OsO2F [Imma, orthorhombic]; r2SCAN; density 7.64 g/cm³; cohesive energy 4.94 eV/atom; states at Fermi level 0.39 per eV per atom
normal spinel Mg2TiO4; an optimally tuned hybrid (PBE-based); calculated excess of the least direct gap over the band gap, by the optimally tuned hybrid 0.00 eV; tuned share of exact exchange at short range 27.8 %; spread of the Wannier function that it's tuned on 0.96 Å²